Simulation summary

Task: estimate the DFT-HSE06 result for LaSe2Br2 (space group P-1).
Answer: theoretical band gap 1.13 eV

Task: estimate the DFT-r2SCAN result for CaFeIr (space group Imma, orthorhombic).
Answer: maximum spin moment within an atomic sphere 2.99 μB and min E(other magnetic orders) − min E(altermagnetic orders) -103 meV per magnetic atom